DFT results

- trigonal Sr2ZrSnS6 (space group P-3m1): SevenNet-0 (machine-learned potential) volume 25.4 Å³ per atom
- tetragonal CePd2Ga2 (space group P4/nmm), biaxially strained by +0.75% in the (110) plane: DFT (PBEsol) strain normal to the (110) plane -1.317 %